When CsK2CoO2 (I4/mmm, No. 139) is calculated with r2SCAN, the absolute value of the nuclear quadrupole coupling constant of potassium is 6.13 MHz, the highest NQR transition frequency for K is 3.07 MHz, the Co-site V_zz is 4.69 ×10²¹ V/m², the asymmetry parameter η of the Co EFG tensor is 0.00, the absolute value of the nuclear quadrupole coupling constant of cobalt is 47.6 MHz and the highest NQR transition frequency for Co is 10.2 MHz. We ran r2SCAN+rVV10 on Bi2AlS4Br (C2/m, No. 12) and found that its conduction-band effective mass is 0.45 m_e.